Simulation summary

W3MoSe8 (P-6m2), +1.5% uniaxial strain along [1-100], other dimensions held
functional: GFN1-xTB (tight binding)
ΔE vs. the undeformed cell: 2.149 meV/atom
uniaxial stress (+ tensile, − compressive): 2.364 GPa

BaSr2Cl6 (P-6, no. 174), -4.5% biaxial strain parallel to (0001), zero out-of-plane strain
functional: PET-OMat-S (machine-learned potential)
ΔE vs. the undeformed cell: 34.36 meV/atom
mean biaxial stress (tension positive): -4.963 GPa